First-principles data

(11-20)-oriented AlSrSiH surface (P3m1), t_film = 8.4 Å by hybrid DFT (HSE06) → distance between the film's outermost nuclei 8.649 Å, shortest distance between two atoms 1.655 Å
HfZr3S6Se2 (P2/m), Ta substituting for Zr (site 3 of 3), 1 in 6 by r2SCAN+D3(BJ) → lattice constant a 6.316 Å, lattice constant b 3.653 Å, lattice constant c 11.94 Å, mean distance from the doped site to its 6 nearest neighbours 2.526 Å, change in volume per atom -2.111 %
(11-20)-oriented Au6BaGe surface (R-3m), t_film = 10.2 Å by TM → density of states within about 0.2 eV of the Fermi level 0.289 states/eV per atom
CoRuCaSi2 (I-4m2) by DFT (r2SCAN) → lattice constant a 4.026 Å, lattice constant c 9.818 Å
Hf3TiAl8 (R3m), Nb substituting for Hf (next to 12 Al, 1 Hf and 3 Ti), 1 in 12 by r2SCAN+SOC (remark: doubtful: it includes the strain energy of another functional's geometry) → substitution energy 0.53 eV
PtK3H5 (P4/mbm), Li substitutional on Pt (LiPt), 1 of 4 replaced by DFT (r2SCAN) → lattice constant a 7.338 Å, lattice constant c 5.820 Å, mean distance from the doped site to its 4 nearest neighbours 1.770 Å, change in volume per atom 1.479 %
Pt3Se4Te2 (Cm) by DFT (LDA) → density of states within about 0.2 eV of the Fermi level 0.338 states/eV per atom
(0001)-oriented Cu3YMg3 surface (P63/m), t_film = 8.7 Å by PET-MAD-S 1.6 (machine-learned potential) → surface energy 1.05 J/m2
GaZr2N (P63/mmc), Pb substitutional on Zr (PbZr), 1 of 16 replaced by hybrid DFT (HSE06) → substitution energy 4.02 eV
InBiSe2 (R-3m), (10-10) surface, 3.7 Å film by HISS+SOC (remark: doubtful: it includes the strain energy of another functional's geometry) → surface energy 0.37 J/m2
SnSiGe2 (P-4m2), Pb substituting for Si (site 2 of 2), 1 in 6 by DFT (r2SCAN) → substitution energy 0.42 eV
(110)-oriented ordered Mg0.5Cd0.5Te surface (Pmc21), t_film = 7.9 Å by DFT (r2SCAN) → ionization potential 5.83 eV